- diamond cubic Si (space group Fd-3m, No. 227), point defect Au_Si, charge +1, spin 1, about Cs symmetry, nucleus: Si with 4 Si at 2.34 to 2.37 Å, 3.92 Å from the atom with the most spin: HSE06 hybrid DFT (remark: the ground state is unsure) ∫(ρ↑ − ρ↓) dV over the atom's Voronoi cell 0.028 electrons, s contribution to the site's PAW-sphere spin magnetisation 0.001 electrons, p contribution to the site's PAW-sphere spin magnetisation 0.011 electrons, N_d↑ − N_d↓ in the atom's PAW sphere 0.001 electrons